Calculated properties

| Compound | Symmetry | System | Theory | Remark | Result |
|---|---|---|---|---|---|
| Fe$_{3}$Co$_{3}$PtNi$_{5}$ | Pm, #6 | -1.2% strain applied along the [001] axis | PBEsol | - | electronic density of states near the Fermi level (within about 0.4 eV) 0.831 states/eV per atom; DOS spin polarization near E$_{F}$ -42.72 %; highest spin moment of any atom 2.746 μ_B; ΔE vs. the undeformed cell 1.100 meV atom⁻¹; σ (uniaxial, tension positive) -2.548 GPa |
| Cr$_{2}$WHfN$_{4}$ | P3m1, #156 | -2% (0001) biaxial strain | r2SCAN | doubtful | electronic density of states near the Fermi level (within about 0.4 eV) 0.495 states/eV per atom; ΔE vs. the undeformed cell 16.75 meV atom⁻¹; mean in-plane stress (negative in compression) -14.04 GPa |